## Mg4SSe2Te (P-4m2)
PET-MAD-S 1.6 (machine-learned potential) results
stiffness matrix element C44: 25.48 GPa
VRH Poisson's ratio: 0.329
isotropic aggregate VP: 4.705 km/s
shear sound speed (polycrystalline): 2.376 km/s
θD from the mean sound velocity: 264.2 K

## Ni3PdIn8 (Pm-3m)
hybrid DFT (HSE06) results
theoretical VBM–CBM gap: 0.0 eV